First-principles data

| crystal | space group | method | remark | result |
|---|---|---|---|---|
| CsRbS₂ | Pmc2₁ | optB88-vdW | - | hole mass (harmonic mean over directions) 1.007 m_e |
| ZnIn3PTe2Se2 | P1 | LDA | - | hole mass (harmonic mean over directions) 0.156 m_e |
| HgTa₂O₆ | Imm2 | r2SCAN | - | hole mass (harmonic mean over directions) 2.409 m_e |
| ZnAl₂HfN₄ | I4̄2m | HSE06 | doubtful | hole mass (harmonic mean over directions) 1.613 m_e |
| RbGaO₂ | I4̄2d | N12 | - | hole mass (harmonic mean over directions) 3.674 m_e |
| Fr₂CdH₄ | I4/mmm | HSE06 | doubtful | hole mass (harmonic mean over directions) 1.296 m_e |
| ScWN₃ | Pmc2₁ | mTASK | - | hole mass (harmonic mean over directions) 0.931 m_e |
| Be₂Zn₄Se₂TeS₃ | Cm | PBEsol | - | hole mass (harmonic mean over directions) 0.336 m_e; shear modulus (Hill average) 36.20 GPa; Young's modulus (Hill average) 93.00 GPa; highest zone-centre vibration of the computed cell 532.0 cm⁻¹; energy of mixing from BeZn2SeTe2 and BeZn2SeS2 in the P3m1 structure 3.950 meV/atom; Poisson's ratio (Hill average) 0.284 |
| LiTiPdTl | F-43m | BEEF-vdW | - | hole mass (harmonic mean over directions) 1.032 m_e; shear modulus (Hill average) 36.65 GPa; Young's modulus (Hill average) 97.14 GPa; elastic constant C11 114.0 GPa; elastic constant C12 81.99 GPa |
| SrPbF₆ | R3̄ | PBEsol+D3(BJ) | doubtful | hole mass (harmonic mean over directions) 5.199 m_e |
| Pb₂Cd₂S₃Se | R3̄m | r2SCAN | - | hole mass (harmonic mean over directions) 0.510 m_e |
| Ga₂Al₂P₃Sb | C2 | r2SCAN | - | hole mass (harmonic mean over directions) 0.259 m_e |